Simulation summary

Ta₂WCu (No. 129) by r2SCAN meta-GGA → density 15.91 g/cm³, energy above competing phases 17 meV/atom, cohesive energy 6.99 eV/atom, states at Fermi level 0.55 per eV per atom
Sr₂SnO₄ (distrontium stannate) (No. 64) by r2SCAN meta-GGA → density 5.71 g/cm³, energy above competing phases -10 meV/atom, cohesive energy 5.24 eV/atom
Cs4TeO5 (I4) by r2SCAN meta-GGA → density 5.15 g/cm³, cohesive energy 3.46 eV/atom
GaSbO₄ (gallium antimonate) (No. 14) by r2SCAN meta-GGA → density 6.50 g/cm³, energy above competing phases -101 meV/atom, cohesive energy 4.54 eV/atom; vs experiment: GaSbO4 (tetragonal, P42/mnm): density 6.57 g/cm³